Computed values

When random substitution of tantalum by copper in tantalum carbide (TaC) [Fm3̄m] (c = 2.9/100 per lattice site, or 6% relative to Ta sites only) is calculated with PBEsol, the volumetric mass density is 14.1 g cm⁻³ and the volume change relative to the perfect crystal with the same number of lattice sites (uncertainty at least 0.5 percentage points) is -0.2 %.

When chemical (antisite) disorder in Zr₄Al₃ [P6/mmm] (degree of long-range order η = 0.01, 1 for perfect order, 0 for a random alloy) is calculated with PBEsol (remark: the lattice partly rebuilt itself on relaxing; a cell changed shape, which a film might not allow), the volumetric mass density is 5.32 g cm⁻³ and the volume change relative to the perfect crystal with the same number of lattice sites (uncertainty at least 0.5 percentage points) is 3.3 %.